PET-MAD-S 1.6 (machine-learned potential) run on MgZnSe2 [No. 8], +1.6% biaxial strain in the (100) plane, other dimensions held finished: energy relative to the unstrained cell = 4.697 meV/atom, mean in-plane stress, positive in tension = 1.857 GPa
PET-OMat-S (machine-learned potential) run on Ta4Nb2N3 [No. 8], +2% biaxial strain in the (001) plane finished: energy relative to the unstrained cell = 11.86 meV/atom, mean in-plane stress, positive in tension = 6.948 GPa